Calculated properties

With HSE06 on r2SCAN geometries, we obtain for a Zn atom (neighbours O at 1.93, 1.97, 2.01 and 2.02 Å; nearest metal In at 3.05 Å; 2.17 Å from the defect) at interstitial H (charge +1; as a hydroxyl; nearest metals Zn at 2.2 Å, Ga at 2.5 Å, In at 2.7 Å, In at 2.7 Å and In at 2.7 Å) in a-In–Ga–Zn–O with cation ratio In:Ga:Zn = 5:1:3 (remark: such values missed their lab check; a learned potential made the glass; the structure isn't a minimum in HSE06) a quadrupole coupling C_Q of ⁶⁷Zn of -19.1 MHz and a field-gradient asymmetry η of 0.38.

With PBE0-D3(BJ), we obtain for the gas-phase reaction SiMe3(OEt) → SiMe3 + OEt (remark: not checked against measurements) a bond dissociation enthalpy at 298 K of 459.3 kJ/mol and a reaction entropy at 298 K and 1 bar of 185 J/(mol K).

With detailed balance with unit sticking on rev-vdW-DF2, we obtain for NbF$_{3}$ adsorbed on the Si-terminated NbSi$_{2}$(10-12) surface (remark: this method missed its lab check on binding energies; the surface itself rearranges; some starts fell apart, so it may be short-lived) a log10 of the desorption rate constant in s⁻¹ (200 °C) of -17.3, a log10 of the desorption rate constant in s⁻¹ (300 °C) of -11.0 and a log10 of the desorption rate constant in s⁻¹ (400 °C) of -6.6.

Calculations on one Au atom on free-standing monolayer 1H-MoS2 with one S vacancy in the upper face, at 2% biaxial tension with RPBE on r2SCAN+rVV10 geometries (remark: the same calculation in r2SCAN+rVV10 missed its lab check) yield a binding energy (at its deepest site, against the free atom, positive if bound) of 2.15 eV, an energy relative to the free atom (at the transition state for passing through) of 3.05 eV, an energy relative to an adatom on the pristine sheet (at its deepest site) of -1.80 eV and an energy relative to an adatom on the pristine sheet (at the transition state for passing through) of 3.40 eV.